DFT results

| Formula | Space group | Theory | Calculated energy gap [eV] |
|---|---|---|---|
| NaPb2GaO4 | No. 121 | HSE12 | 1.92 |